Crystal; System; Functional; Remark; W 4f7/2 core-level binding energy relative to E_F (calibrated against one experimental peak) [eV]; W 4f7/2 binding energy shift relative to the substrate peak [eV]
bare W(110) surface; "surface W atom (bonded to 10 W, and to Cl of the adsorbate; level with the adsorbate-free surface's top heavy atom; one of 4 alike) beside the adsorbed product of the step WCl4* → WCl3* + Cl* (earlier: WCl5 dissociates at its bond to Cl), θ = 0.88 nm⁻²"; PBEsol ΔSCF on r2SCAN+rVV10 geometries; "its lab check passed, but had no case like this; the product may have lower forms"; 31.23; -0.16